Task: estimate the r²SCAN result for Y3Sc7Ni4 (C2/m, #12).
Answer: volume 21.5 Å³/atom

Q: What does r²SCAN give for Ca3Ni7Pd2 (R-3m, #166)?
A: The states at the Fermi level is 0.60 per eV per atom.

Task: estimate the r²SCAN+rVV10 result for BaC2O4·2H2O (P21/c, #14).
Answer: mean Bader basin volume (Ba) 23.6 Å³, mean Bader basin volume (H) 1.8 Å³, mean Bader basin volume (C) 4.5 Å³ and mean Bader basin volume (O) 16.2 Å³

Q: What does r²SCAN give for Ba2Pd6SnAs (R-3m, #166)?
A: The bulk modulus is 85 GPa.

Q: What does r²SCAN give for LaNiAsO (P4/nmm, #129)?
A: The electrons per atom (filled shells, La 5d) is 1.4, the band centre from the Fermi level (filled shells, La 5d) is -4.20 eV, the electrons per atom (filled shells, La 4f) is 0.2, the band centre from the Fermi level (filled shells, La 4f) is -3.35 eV, the electrons per atom (filled shells, Ni 3d) is 8.9 and the band centre from the Fermi level (filled shells, Ni 3d) is -2.25 eV.

Q: What does r²SCAN give for Sm4Ge3S12 (R3c, #161)?
A: The mean Bader charge (Sm) is 2.00 e, the mean Bader charge (Ge) is 1.44 e and the mean Bader charge (S) is -1.03 e.

Task: estimate the r²SCAN result for U3Ni5Al19 (Cmcm, #63).
Answer: volume 16.1 Å³/atom

Task: estimate the r²SCAN result for titanium niobium oxide (P1, #1).
Answer: distance to the next valence band 0.03 eV

Task: estimate the r²SCAN result for PdAuZnIn (F-43m, #216).
Answer: plasma frequency 8.48 eV, rms Fermi velocity 13.0 ×10⁵ m/s and resistivity times mean free path 8.91 ×10⁻¹⁶ Ω m²

Task: estimate the r²SCAN result for Nb3Mo7 (C2/m, #12).
Answer: formation energy -0.10 eV/atom

Q: What does r²SCAN give for Mg3PdIn (C2/m, #12)?
A: The plasma frequency is 4.92 eV, the rms Fermi velocity is 8.76 ×10⁵ m/s, the resistivity times mean free path is 19.0 ×10⁻¹⁶ Ω m², the lowest plasma frequency is 4.09 eV, the highest plasma frequency is 5.51 eV and the resistivity times mean free path along best axis is 14.6 ×10⁻¹⁶ Ω m².

Task: estimate the r²SCAN result for Sc3MnC3 (Cmcm, #63).
Answer: plasma frequency 1.95 eV, rms Fermi velocity 1.70 ×10⁵ m/s, resistivity times mean free path 27.0 ×10⁻¹⁶ Ω m², lowest plasma frequency 1.62 eV, highest plasma frequency 2.31 eV and resistivity times mean free path along best axis 20.4 ×10⁻¹⁶ Ω m²

Task: estimate the r²SCAN result for CoSn-type NiIn.
Answer: mean Bader basin volume (Ni) 13.8 Å³ and mean Bader basin volume (In) 20.2 Å³

Q: What does r²SCAN give for Y12Fe6Ga (Im-3, #204)?
A: The magnetisation is 0.22 T and the spin polarisation at Fermi level is -12 %.

Q: What does r²SCAN+U give for CuV2(PO4)3 (C2, #5)?
A: The mean Bader basin volume (Cu) is 11.7 Å³, the mean Bader basin volume (V) is 7.0 Å³, the mean Bader basin volume (P) is 2.8 Å³ and the mean Bader basin volume (O) is 14.9 Å³.

Q: What does r²SCAN+rVV10 give for In6IrCl10 (P-1, #2)?
A: The states at the Fermi level is 0.14 per eV per atom.

Task: estimate the r²SCAN result for VNi3Pt6 (P21/m, #11).
Answer: resistivity times mean free path along worst axis 16.8 ×10⁻¹⁶ Ω m² and spin polarisation of current 42 %

Task: estimate the r²SCAN result for Mn2FeSi (F-43m, #216).
Answer: mean Bader charge (Mn) 0.26 e, mean Bader charge (Fe) -0.25 e and mean Bader charge (Si) -0.28 e

Q: What does r²SCAN give for LaRhPdP2 (P4/nmm, #129)?
A: The shear modulus is 60.5 GPa, the Young's modulus is 159 GPa, the Poisson ratio is 0.31, the density is 7.78 g/cm³, the hydrostatic bulk modulus is 143 GPa and the universal anisotropy index is 0.13.

Q: What does r²SCAN give for Ba2LaNpO6 (P21/c, #14)?
A: The distance to the next valence band of its spin is 0.00 eV.

Task: estimate the r²SCAN result for β-brass (CuZn) (Pm-3m).
Answer: interband ε2 (3 eV) 13 and interband ε2 (5 eV) 5.0

Q: What does r²SCAN+U shifted to the HSE06 gap give for double perovskite Dy2NiMnO6?
A: The refractive index at long wavelengths is 2.29, the electronic permittivity is 5.24, the refractive index at 589 nm is 2.41, the birefringence at long wavelengths is 0.048, the birefringence at 589 nm is 0.060 and the Abbe number is 12.

Task: estimate the r²SCAN result for Cu4CrS4 (I-42m, #121).
Answer: field gradient Vzz (Cr) 0.49 ×10²¹ V/m², field gradient's asymmetry (Cr) 0.00, quadrupole coupling size (Cr) 1.76 MHz, highest NQR line (Cr) 0.882 MHz, field gradient Vzz (S) 2.27 ×10²¹ V/m² and field gradient's asymmetry (S) 0.13

Q: What does r²SCAN give for Nb2CrRh9 (P4/mmm, #123)?
A: The mean Bader basin volume (Nb) is 11.8 Å³, the mean Bader basin volume (Cr) is 9.8 Å³ and the mean Bader basin volume (Rh) is 15.2 Å³.